formula & space group & functional & result \\
\hline
NiFe2(PO4)2 & P2_1 & r²SCAN+U & largest sphere-integrated spin magnetic moment 3.49 μ_B; avg. spin splitting (VBM − 1 eV to VBM) 0.004 eV; average spin splitting in the lowest 1 eV of unoccupied states 0.007 eV; stabilization energy of the best altermagnetic state over the best competing magnetic state 0.8 meV per magnetic atom \\
magnesium hafnium nitride (MgHf3N) & Cmcm & r²SCAN & formation energy -0.74 eV/atom \\
TiIrAl & P63/mmc & r²SCAN & unsigned quadrupole coupling constant (QCC) of Al 8.43 MHz; highest pure quadrupole resonance frequency of aluminum 2.53 MHz \\
K3Tm2SbTe6 & C2/m & r²SCAN+rVV10 & Tm–Te nearest-neighbor distance 3.06 Å; Sb–Te nearest-neighbor distance 3.08 Å; K–Te nearest-neighbor distance 3.47 Å \\
ZrMnAu4 intermetallic & P4/mmm & r²SCAN & Js 0.42 T; spin polarization ratio at the Fermi level 4 % \\
BaPdZn & P63/mmc & r²SCAN & Ba 5p electron count per atom (filled states) 6.0; normalized first moment of the occupied Ba 5p projected density of states about EF -14.01 eV; Pd 4d electron count per atom (filled states) 9.7; normalized first moment of the occupied Pd 4d projected density of states about EF -2.93 eV; Zn 3d electron count per atom (filled states) 10; normalized first moment of the occupied Zn 3d projected density of states about EF -7.52 eV \\
LaTiTaGe2 & I-4m2 & r²SCAN & net magnetization 0.00 Bohr magnetons per atom \\
RbAg2IrCl6 & R-3 & r²SCAN+rVV10 & hole effective mass in the ab plane 2.4 m₀; c-axis hole effective mass 29 m₀ \\